We ran r²SCANh on tetragonal CsN<sub>3</sub> and found that its calculated bandgap energy is 5.41 eV. We ran DD-r²SCANH with spin-orbit coupling on ordered MgSn<sub>0.5</sub>Si<sub>0.5</sub>N<sub>2</sub> (space group I-42m) and found that its calculated bandgap energy is 3.31 eV.